Relaxed structures from a DFT study of these cases:
- Si on Hf's site with added H near the interface of amorphous HfO2 on amorphous InGaZnO4
- Si on Hf's site near the interface of amorphous HfO2 on amorphous InGaZnO4

They can include metastable forms and reference structures, such as a clean host or a free molecule. Learned potentials proposed many of the starting structures, and made any amorphous part.

A periodic cell (Ga20Hf39In20O160SiZn20, charge +2), relaxed in r2SCAN:
260
Lattice="11 0 0 0 11 0 0 0 26.3517" pbc="T T T"
O 8.028 1.054 0.051
O 6.201 8.399 0.115
In 1.835 9.298 0.328
O 4.534 5.699 0.429
O 5.296 0.085 0.461
Ga 0.968 4.34 0.715
O 3.583 8.269 0.652
O 10.417 5.557 0.77
Zn 5.308 2.034 1.001
In 9.647 2.15 0.953
O 0.304 7.919 1.127
O 7.753 9.823 1.523
Zn 7.041 7.489 1.639
O 7.265 5.443 1.678
In 4.932 9.6 1.846
In 9.781 9.502 1.889
O 0.803 10.289 1.889
In 1.942 1.051 1.95
O 0.829 2.857 1.991
O 1.921 5.406 1.96
Zn 7.353 0.627 2.088
O 3.725 2.17 2.19
Ga 9.093 5.527 2.177
In 3.743 6.605 2.175
O 6.692 2.456 2.348
O 8.856 7.463 2.315
Ga 0.771 6.803 2.539
O 9.298 3.692 2.621
O 9.298 0.924 2.729
O 5.423 7.778 2.803
O 3.263 10.478 2.834
Zn 3.029 3.79 2.899
Zn 6.268 4.245 2.936
O 2.101 7.888 3.115
O 5.912 10.89 3.404
O 4.561 4.938 3.471
O 10.528 5.945 3.616
Ga 1.69 9.658 3.621
Zn 4.292 0.967 3.725
In 0.14 3.847 3.794
Zn 8.219 2.492 3.881
O 10.358 9.292 3.967
O 1.232 0.67 4.11
O 7.635 6.024 4.524
In 9.127 7.603 4.54
In 10.199 0.376 4.643
O 2.031 4.026 4.556
In 5.777 7.23 4.802
Ga 6.846 10.393 4.885
O 6.796 3.302 5.024
O 3.669 6.888 5
O 7.297 8.666 5.018
O 10.157 2.713 5.208
O 8.177 0.67 5.304
O 3.752 1.78 5.379
In 3.634 4.873 5.548
O 2.109 9.528 5.46
Ga 7.246 4.857 5.888
Zn 5.453 2.18 6.034
In 2.008 0.722 6.112
Ga 2.968 8.072 6.178
O 5.948 0.072 6.366
O 5.615 5.629 6.367
O 9.879 7.576 6.51
O 10.957 10.821 6.557
O 4.707 8.514 6.808
Zn 0.322 8.888 6.829
Ga 10.561 3.171 6.952
Ga 7.691 0.945 7.143
O 8.361 4.931 7.342
O 1.74 7.554 7.424
O 0.025 4.854 7.538
Ga 4.802 10.198 7.533
O 0.932 2.04 7.615
O 3.163 4.601 7.553
O 6.407 2.228 7.71
Ga 9.71 6.189 7.66
O 9.158 2.214 7.783
Zn 5.493 6.995 7.801
O 3.092 10.878 7.762
Zn 1.67 5.755 8.186
O 8.426 10.655 8.226
In 10.358 0.531 8.529
In 7.755 3.503 8.842
O 7.099 7.304 8.796
O 0.452 9.672 8.915
Ga 4.297 4.586 9.035
Zn 1.902 2.587 9.137
O 5.67 10.472 9.118
O 4.364 6.488 9.329
Ga 2.23 10.203 9.277
O 10.056 6.829 9.428
In 7.44 9.218 9.367
Zn 5.446 1.538 9.459
O 3.809 2.848 9.561
O 6.091 4.573 9.55
O 3.467 9.045 9.946
O 2.06 5.744 10.166
Ga 10.698 8.5 10.156
O 1.907 0.68 10.304
O 7.186 1.989 10.28
Ga 2.969 7.332 10.549
O 10.058 1.133 10.578
O 8.813 4.109 10.59
In 6.167 6.54 10.618
O 9.088 9.237 10.738
O 1.161 3.181 10.871
Ga 9.414 5.836 10.879
Ga 4.784 10.012 11.007
O 4.864 0.852 11.23
O 1.182 8.117 11.174
O 6.274 8.822 11.199
In 8.218 0.62 11.44
In 3.208 2.026 11.535
Zn 6.884 3.363 11.7
Ga 1.57 4.845 11.737
O 8.033 6.669 11.721
Zn 0.638 0.403 11.78
In 10.254 3.03 11.765
O 4.248 6.935 11.945
O 10.705 5.234 12.033
O 3.216 4.025 12.253
O 6.048 4.966 12.3
O 4.022 9.635 12.656
O 10.915 9.889 12.68
Ga 4.316 5.317 12.814
In 8.422 8.503 12.765
O 7.607 2.089 12.956
Ga 0.748 8.26 13.035
O 2.331 1.08 13.18
Zn 5.249 8.305 13.19
O 7.987 10.522 13.155
O 10.597 1.646 13.26
O 1.692 6.51 13.32
Zn 7.245 5.877 13.634
O 10.13 7.454 13.628
O 0.829 3.909 13.741
Zn 3.068 10.408 14.037
Zn 10.028 10.836 14.047
O 6.89 7.766 14.117
O 8.848 4.866 14.195
Hf 10.812 5.566 14.266
Hf 1.31 2.167 14.545
O 4.011 5.457 14.629
O 1.675 8.836 14.641
Hf 7.285 1.07 14.662
O 6.623 4.47 15.009
O 4.418 8.137 15.039
Hf 2.724 7.089 15.073
O 0.46 0.364 15.431
O 5.51 1.951 15.361
O 6.105 10.523 15.539
O 8.808 0.102 15.561
O 2.936 2.958 15.57
Hf 4.808 3.841 15.61
O 8.382 2.607 15.738
Si 8.181 4.273 15.69
O 1.159 5.964 15.835
O 3.032 10.873 15.908
O 9.904 4.763 16.109
Hf 5.955 8.603 16.21
O 0.554 2.673 16.451
Hf 9.951 1.396 16.629
Hf 1.276 9.873 16.646
Hf 4.754 0.55 16.774
O 7.703 7.97 16.954
O 2.466 7.874 17.058
O 10.782 8.28 17.134
O 7.646 4.867 17.159
O 4.482 3.999 17.506
O 10.354 4.99 17.459
Hf 2.228 3.232 17.555
Hf 0.81 6.645 17.708
O 5.236 7.253 17.672
O 4.973 9.765 17.774
O 10.524 10.763 17.785
O 6.015 1.369 18.176
O 3.47 1.726 18.152
Hf 9.079 8.868 18.153
Hf 6.903 6.267 18.291
O 9.455 2.094 18.425
O 2.195 10.223 18.361
O 2.063 5.051 18.526
O 8.066 10.515 18.731
Hf 3.659 8.47 18.818
O 1.149 2.365 19.038
Hf 5.316 3.128 19.225
Hf 10.392 3.725 19.309
O 8.371 7.241 19.29
O 10.831 5.984 19.442
O 5.963 5.121 19.619
O 1.745 7.695 19.563
Hf 9.87 0.454 19.709
Hf 2.688 0.736 19.791
O 10.128 9.136 19.918
Hf 6.639 0.429 19.969
O 7.022 2.482 20.23
O 8.8 4.617 20.194
O 4.723 1.33 20.421
O 4.412 7.425 20.407
O 3.436 9.884 20.427
Hf 1.665 5.745 20.481
O 0.729 0.146 20.659
O 4.147 3.827 20.74
O 9.928 2.261 20.835
Hf 9.447 6.441 20.931
O 0.629 4.122 20.974
O 8.381 0.261 21.109
Hf 0.807 9.082 21.067
O 6.245 9.88 21.389
O 2.464 1.912 21.501
Hf 4.853 5.683 21.525
O 0.335 7.012 21.749
Hf 7.901 3.521 21.75
O 8.253 7.733 21.919
Hf 0.596 2.234 21.984
O 2.777 5.998 22.075
O 6.719 5.176 22.159
Hf 4.393 9.207 22.192
Hf 4.308 2.331 22.364
Hf 8.13 9.697 22.423
O 2.283 8.718 22.477
O 10.312 9.508 22.577
O 9.117 5.299 22.674
O 4.242 0.173 22.814
O 6.391 2.453 22.841
O 5.28 7.345 22.938
O 4.34 4.265 23.199
O 8.95 2.772 23.346
O 0.767 0.781 23.509
Hf 7.366 6.667 23.496
Hf 1.722 7.038 23.498
O 0.633 3.369 23.616
O 8.671 10.995 24.044
O 7.327 8.719 24.078
O 3.431 2.07 24.317
Hf 9.854 4.374 24.403
O 4.138 9.204 24.442
Hf 10.563 10.397 24.437
O 0.266 6.013 24.534
O 6.26 0.316 24.576
Hf 7.443 2.008 24.599
O 3.118 6.344 24.718
Hf 4.263 0.18 24.868
O 6.034 5.843 24.856
O 0.802 8.613 24.897
O 8.699 6.311 25.043
Hf 1.363 2.01 25.071
Hf 4.108 4.354 25.171
Hf 4.758 7.423 25.327
O 8.33 3.644 25.609
O 5.681 3.082 25.734
Hf 10.303 7.243 25.82
Hf 7.415 10.015 25.78
O 10.856 3.269 25.949
O 9.427 9.181 25.893
O 10.937 0.743 25.974
O 2.381 3.684 26.026
O 2.518 0.329 26.124
Zn 6.884 4.774 26.273

A periodic cell (Ga20Hf39In20O160SiZn20), relaxed in r2SCAN:
260
Lattice="11 0 0 0 11 0 0 0 26.3517" pbc="T T T"
O 7.836 1.08 0.068
O 6.021 8.43 0.116
In 1.707 9.354 0.22
O 4.343 5.747 0.439
O 5.168 0.117 0.46
Ga 0.854 4.371 0.726
O 3.414 8.306 0.681
In 9.501 2.199 0.893
O 10.362 5.63 0.889
Zn 5.234 2.052 1.002
O 0.209 8 1.119
O 7.613 9.81 1.545
Zn 6.981 7.553 1.597
O 7.177 5.474 1.69
In 4.836 9.604 1.824
In 1.887 1.084 1.913
In 9.696 9.619 1.861
O 0.752 10.335 1.851
O 0.757 2.884 1.996
O 1.834 5.404 1.994
Zn 7.263 0.632 2.082
O 3.665 2.193 2.207
In 3.632 6.641 2.217
Ga 8.988 5.553 2.255
O 8.794 7.503 2.298
O 6.627 2.463 2.359
Ga 0.655 6.818 2.475
O 9.261 0.891 2.644
O 9.226 3.703 2.656
O 5.358 7.787 2.787
O 3.212 10.49 2.84
Zn 2.957 3.819 2.898
Zn 6.191 4.248 2.888
O 1.987 7.865 3.154
O 5.851 10.902 3.413
O 4.519 4.925 3.471
O 10.466 5.974 3.643
Ga 1.629 9.66 3.586
Zn 4.237 0.985 3.73
In 0.119 3.895 3.8
Zn 8.156 2.483 3.854
O 10.351 9.349 3.926
O 1.255 0.661 4.104
O 7.693 6.021 4.5
In 9.143 7.657 4.509
In 10.227 0.428 4.613
O 2.017 4.034 4.594
In 5.81 7.212 4.743
Ga 6.86 10.421 4.845
O 3.695 6.854 4.975
O 7.308 8.689 4.982
O 6.8 3.291 5.057
O 8.206 0.709 5.229
O 10.227 2.669 5.197
O 3.778 1.778 5.423
O 2.107 9.488 5.452
In 3.677 4.833 5.564
Ga 7.312 4.849 5.873
In 2.06 0.662 6.11
Zn 5.478 2.185 6.107
Ga 3.042 8.063 6.145
O 6.03 0.138 6.343
O 5.687 5.64 6.312
O 9.975 7.583 6.439
O 0.012 10.815 6.527
O 4.801 8.525 6.716
Zn 0.429 8.875 6.776
Ga 10.671 3.103 6.941
Ga 7.813 0.999 7.095
O 0.168 4.824 7.318
O 8.418 4.917 7.344
O 1.875 7.511 7.436
Ga 9.84 6.134 7.517
Ga 4.953 10.181 7.501
O 1.039 1.977 7.638
O 3.337 4.525 7.598
Zn 5.658 7.03 7.696
O 3.228 10.812 7.745
O 9.252 2.187 7.763
O 6.535 2.261 7.753
Zn 1.797 5.674 8.086
O 8.572 10.636 8.079
In 10.468 0.483 8.521
O 7.312 7.302 8.633
In 7.859 3.509 8.936
O 0.692 9.642 8.859
O 5.879 10.429 9.038
Zn 2.135 2.391 9.113
O 4.652 6.499 9.245
O 10.477 6.727 9.206
In 7.699 9.207 9.248
Ga 4.293 4.575 9.27
Ga 2.476 10.076 9.283
Zn 5.638 1.414 9.457
O 4.014 2.694 9.553
O 6.182 4.474 10.039
Ga 0.042 8.348 10.026
O 3.742 8.971 10.017
O 2.57 5.458 10.069
O 9.462 3.987 10.162
O 2.136 0.511 10.352
O 7.344 1.986 10.369
In 6.445 6.619 10.512
Ga 3.279 7.2 10.532
O 10.129 1.008 10.564
Ga 9.877 5.694 10.633
O 9.417 9.013 10.571
O 1.399 2.926 10.861
O 1.507 7.936 11.09
O 6.634 8.803 11.076
Ga 5.055 9.847 11.138
O 5.122 0.687 11.257
O 8.367 6.386 11.386
Zn 0.684 0.256 11.628
In 8.305 0.568 11.566
In 3.425 1.811 11.568
Ga 1.934 4.538 11.628
In 10.415 3.039 11.8
Zn 6.658 3.165 11.808
O 0.257 5.34 11.773
O 4.647 6.732 11.874
O 3.675 3.905 12.072
In 8.746 8.329 12.537
O 0.261 9.78 12.731
O 4.439 9.4 12.821
Ga 4.563 5.227 12.911
O 7.537 1.876 13.039
Ga 1.067 8.156 13.023
O 10.927 1.494 13.11
O 8.462 10.296 13.149
O 6.263 4.484 13.204
O 2.794 0.917 13.334
O 9.486 4.344 13.341
Zn 7.98 5.542 13.256
O 1.333 3.826 13.454
O 2.039 6.553 13.46
O 10.422 7.281 13.464
Zn 5.62 8.1 13.511
O 7.294 7.308 13.613
Hf 0.095 5.409 14.035
Zn 10.209 10.836 14.034
Zn 3.365 10.207 14.178
Hf 1.513 2.051 14.394
O 4.247 5.435 14.728
O 1.9 8.766 14.764
Hf 7.381 1.449 14.942
O 5.515 2.387 15.194
Hf 2.922 7.011 15.29
O 4.674 8.091 15.274
O 0.792 0.186 15.543
O 9.14 0.76 15.482
Hf 5.78 4.343 15.476
O 7.87 3.427 15.626
O 2.945 2.541 15.835
O 1.463 5.528 15.796
O 9.84 5.515 15.836
O 6.261 10.982 15.795
O 0.391 2.801 15.889
O 7.148 5.767 16.047
O 3.719 10.563 16.078
Si 8.472 4.793 16.341
Hf 4.496 1.318 16.597
Hf 5.571 9.26 16.684
Hf 1.133 9.523 16.726
Hf 10.476 1.305 16.866
O 10.576 8.079 17.012
O 7.305 8.331 16.96
O 2.219 7.724 17.141
Hf 1.837 3.397 17.394
O 5.296 4.387 17.374
Hf 0.422 6.238 17.404
O 10.977 4.208 17.785
O 10.431 10.477 17.816
O 8.326 4.697 17.944
O 4.904 7.525 17.91
O 5.857 1.584 18.073
Hf 6.51 6.321 18.133
Hf 8.901 8.801 18.116
O 1.036 1.786 18.34
O 9.258 1.933 18.329
O 3.44 2.333 18.315
O 2.186 10.202 18.259
O 2.089 5.246 18.532
O 5.003 10.028 18.559
O 7.902 10.467 18.674
Hf 3.415 8.534 19.033
Hf 5.184 3.306 19.19
O 8.011 7.238 19.16
Hf 9.742 3.772 19.268
O 10.512 6.156 19.296
Hf 9.53 0.387 19.716
Hf 2.504 0.811 19.651
O 5.711 5.398 19.707
O 1.576 7.829 19.745
Hf 6.23 0.296 19.78
O 9.866 8.957 19.993
O 6.8 2.616 20.207
Hf 1.311 5.789 20.345
O 4.512 1.312 20.391
O 8.565 4.821 20.503
O 0.457 0.19 20.558
O 2.929 9.981 20.6
O 0.383 4.025 20.674
O 4.18 7.659 20.684
O 9.648 2.212 20.767
O 4.085 3.872 20.802
Hf 9.178 6.723 20.872
O 8.006 0.254 21.025
Hf 0.681 9.153 21.066
O 2.208 2.002 21.314
O 5.921 9.928 21.463
Hf 4.595 5.767 21.59
Hf 7.512 3.622 21.785
O 0.063 7.029 21.752
Hf 0.333 2.266 21.866
O 7.855 7.842 21.877
O 2.469 5.954 21.969
Hf 4.071 2.366 22.308
O 6.433 5.253 22.28
Hf 4.114 9.246 22.261
Hf 7.818 9.795 22.428
O 2.008 8.713 22.596
O 10.018 9.591 22.564
O 3.97 0.252 22.835
O 6.103 2.476 22.892
O 8.86 5.588 22.855
O 5.028 7.423 23.106
O 4.084 4.326 23.213
O 8.674 2.892 23.289
O 0.567 0.837 23.444
Hf 1.472 6.978 23.441
O 0.364 3.426 23.514
Hf 7.195 6.738 23.567
O 8.467 0.117 24.043
O 7.202 8.773 24.138
O 3.207 2.147 24.278
Hf 9.647 4.437 24.361
Hf 10.357 10.443 24.381
O 6.081 0.321 24.549
O 3.897 9.3 24.521
Hf 7.254 2.019 24.586
O 0.034 6.049 24.591
O 2.899 6.38 24.702
Hf 4.084 0.277 24.86
O 5.841 5.855 24.887
O 0.564 8.655 24.886
Hf 1.162 2.09 24.997
Hf 3.969 4.377 25.177
O 8.448 6.374 25.262
Hf 4.532 7.45 25.324
O 8.199 3.627 25.636
O 5.527 3.079 25.722
Hf 7.234 10.054 25.8
O 10.753 0.83 25.916
O 10.716 3.368 25.934
Hf 10.118 7.299 25.884
O 9.265 9.274 25.921
O 2.228 3.716 26.006
O 2.35 0.43 26.114
Zn 6.836 4.883 26.244

A periodic cell (Ga20Hf39In20O160SiZn20, charge +2), relaxed in HSE06:
260
Lattice="11 0 0 0 11 0 0 0 26.3517" pbc="T T T"
O 8.092 1.135 0.042
O 6.202 8.501 0.176
In 1.764 9.371 0.349
O 5.254 0.176 0.547
O 4.421 5.856 0.524
Ga 0.895 4.36 0.711
O 10.389 5.616 0.775
O 3.515 8.395 0.775
In 9.735 2.086 1.018
Zn 5.245 2.125 1.054
O 0.229 7.981 1.124
O 7.818 9.901 1.496
O 7.252 5.473 1.603
Zn 6.996 7.501 1.673
In 9.771 9.489 1.944
In 4.904 9.679 1.918
O 0.768 10.331 1.934
In 1.932 1.069 2.021
O 0.771 2.851 1.984
O 1.858 5.423 1.963
Zn 7.333 0.688 2.054
Ga 9.057 5.551 2.175
O 3.669 2.201 2.264
In 3.662 6.684 2.324
O 6.646 2.493 2.405
O 8.807 7.486 2.359
Ga 0.694 6.815 2.5
O 9.281 3.73 2.621
O 9.26 0.984 2.799
O 5.394 7.835 2.838
Zn 2.989 3.853 2.89
Zn 6.234 4.314 2.865
O 3.233 10.505 2.914
O 2.002 7.896 3.14
O 5.917 10.925 3.427
O 4.537 4.967 3.478
O 10.485 5.967 3.614
Ga 1.643 9.678 3.656
Zn 4.284 1.004 3.777
In 0.106 3.882 3.806
Zn 8.181 2.538 3.881
O 10.323 9.313 4
O 1.2 0.683 4.155
O 1.999 4.082 4.55
O 7.601 6.03 4.526
In 9.1 7.607 4.564
In 10.175 0.403 4.683
In 5.773 7.254 4.825
Ga 6.843 10.408 4.905
O 3.657 6.916 4.963
O 7.283 8.678 5.026
O 6.793 3.293 5.09
O 10.159 2.738 5.222
O 8.173 0.653 5.355
O 3.735 1.782 5.44
In 3.607 4.907 5.542
O 2.071 9.526 5.48
Ga 7.22 4.87 5.902
In 1.994 0.717 6.141
Zn 5.451 2.176 6.076
Ga 2.95 8.077 6.17
O 5.931 0.063 6.381
O 5.592 5.664 6.353
O 9.864 7.559 6.513
O 10.94 10.822 6.581
O 4.684 8.507 6.804
Zn 0.307 8.879 6.832
Ga 10.555 3.162 6.969
Ga 7.688 0.93 7.176
O 8.341 4.931 7.351
O 1.73 7.534 7.4
O 3.178 4.622 7.539
O 0.013 4.845 7.548
Ga 4.792 10.185 7.542
O 0.925 2.032 7.621
Ga 9.7 6.173 7.664
O 6.411 2.197 7.751
O 9.157 2.207 7.803
Zn 5.464 6.996 7.821
O 3.078 10.845 7.768
Zn 1.665 5.747 8.195
O 8.416 10.649 8.264
In 10.344 0.514 8.541
O 7.069 7.321 8.806
In 7.75 3.488 8.856
O 0.447 9.664 8.928
Ga 4.3 4.575 9.027
Zn 1.904 2.552 9.147
O 5.66 10.443 9.123
Ga 2.223 10.187 9.291
O 4.355 6.47 9.355
O 10.04 6.82 9.427
In 7.432 9.212 9.394
Zn 5.458 1.517 9.479
O 6.096 4.582 9.504
O 3.808 2.847 9.555
O 3.452 9.035 9.976
O 2.045 5.748 10.174
Ga 10.692 8.485 10.158
O 1.911 0.675 10.302
O 7.194 1.978 10.311
O 10.057 1.123 10.581
O 8.824 4.091 10.586
In 6.165 6.524 10.61
Ga 2.965 7.318 10.575
O 9.088 9.216 10.745
O 1.167 3.175 10.87
Ga 9.408 5.82 10.873
Ga 4.781 9.995 11.022
O 4.842 0.836 11.225
O 1.172 8.109 11.175
O 6.272 8.813 11.207
In 8.238 0.625 11.47
In 3.211 2.024 11.528
In 10.273 3.025 11.742
Zn 6.896 3.337 11.74
Ga 1.574 4.838 11.741
O 8.026 6.657 11.7
Zn 0.647 0.411 11.788
O 10.702 5.217 12.018
O 4.245 6.917 11.963
O 3.223 4.014 12.233
O 6.043 4.954 12.264
O 4.048 9.632 12.679
O 10.942 9.895 12.688
Ga 4.322 5.292 12.815
In 8.41 8.486 12.753
O 7.591 2.047 12.979
Ga 0.745 8.257 13.031
O 2.33 1.09 13.168
Zn 5.247 8.282 13.207
O 8.024 10.501 13.16
O 10.603 1.661 13.25
O 1.691 6.497 13.292
Zn 7.247 5.854 13.607
O 10.123 7.447 13.595
O 0.846 3.919 13.726
Zn 3.055 10.415 14.024
O 6.905 7.739 14.102
Zn 10.053 10.838 14.054
O 8.846 4.832 14.154
Hf 10.79 5.56 14.233
Hf 1.32 2.184 14.534
O 4.009 5.404 14.628
O 1.686 8.819 14.636
Hf 7.304 1.031 14.686
O 6.627 4.4 14.932
Hf 2.715 7.052 15.041
O 4.434 8.057 15.058
O 0.492 0.382 15.43
O 5.534 1.907 15.395
O 6.134 10.475 15.537
O 8.842 0.094 15.578
O 2.971 2.918 15.556
Hf 4.836 3.8 15.62
Si 8.178 4.243 15.642
O 8.408 2.587 15.725
O 1.114 5.982 15.785
O 3.05 10.857 15.899
O 9.865 4.786 16.097
Hf 5.976 8.559 16.212
O 0.582 2.697 16.449
Hf 9.984 1.405 16.633
Hf 1.3 9.876 16.641
Hf 4.779 0.486 16.788
O 2.459 7.816 17.034
O 7.726 7.952 16.965
O 7.586 4.834 17.086
O 10.778 8.3 17.103
O 10.269 5.043 17.424
Hf 2.289 3.169 17.548
O 4.481 3.952 17.516
Hf 0.744 6.624 17.66
O 5.292 7.22 17.722
O 4.966 9.679 17.724
O 10.592 10.768 17.779
O 6.064 1.317 18.175
O 3.55 1.666 18.167
Hf 9.096 8.871 18.151
Hf 6.95 6.212 18.29
O 2.278 10.176 18.346
O 9.543 2.109 18.423
O 1.948 4.968 18.434
Hf 3.61 8.343 18.742
O 8.123 10.53 18.71
O 1.246 2.267 19.025
Hf 5.364 3.066 19.214
Hf 10.559 3.739 19.302
O 8.409 7.216 19.284
O 10.886 5.965 19.437
O 1.609 7.795 19.48
O 6.053 5.041 19.619
Hf 9.959 0.467 19.696
Hf 2.775 0.656 19.789
O 10.103 9.156 19.933
Hf 6.714 0.419 19.968
O 3.81 6.694 20.029
O 7.073 2.459 20.224
O 8.907 4.581 20.18
O 4.789 1.248 20.433
Hf 1.826 5.887 20.404
O 3.618 9.709 20.393
O 0.823 0.082 20.623
O 10.089 2.251 20.788
O 4.23 3.7 20.762
O 0.814 4.136 20.919
Hf 9.499 6.427 20.901
O 8.461 0.261 21.096
Hf 0.783 9.065 21.059
O 6.306 9.901 21.394
O 2.545 1.818 21.517
Hf 4.791 5.566 21.538
Hf 7.926 3.558 21.712
O 0.371 7.029 21.721
O 8.302 7.725 21.923
Hf 0.703 2.318 21.965
O 6.709 5.146 22.184
O 2.719 5.87 22.181
Hf 4.438 9.294 22.268
Hf 4.366 2.293 22.394
O 2.328 8.715 22.449
Hf 8.164 9.686 22.388
O 5.308 7.391 22.512
O 9.126 5.301 22.627
O 10.335 9.51 22.59
O 6.463 2.428 22.849
O 4.324 0.204 22.892
O 9.082 2.746 23.21
O 4.361 4.23 23.229
Hf 7.303 6.708 23.44
O 0.779 0.827 23.515
Hf 1.73 7.042 23.468
O 0.683 3.413 23.63
O 8.682 0.031 24.017
O 7.264 8.769 24.031
Hf 9.867 4.394 24.319
O 3.42 2.053 24.355
Hf 10.599 10.418 24.412
Hf 7.63 1.925 24.473
O 0.254 6.05 24.519
O 4.173 9.224 24.496
O 6.276 0.377 24.67
O 3.125 6.439 24.729
O 5.926 6.03 24.856
O 0.807 8.665 24.913
Hf 4.278 0.216 24.962
O 8.673 6.377 24.979
Hf 1.363 2.035 25.079
Hf 4.032 4.468 25.193
O 8.21 3.717 25.321
Hf 4.671 7.502 25.57
Hf 10.271 7.274 25.777
O 9.411 9.198 25.811
Hf 7.452 10.035 25.774
O 5.504 3.314 25.925
O 10.771 3.284 25.946
O 10.961 0.739 25.977
O 2.318 3.744 26.024
O 2.514 0.357 26.182
Zn 6.867 4.808 26.174
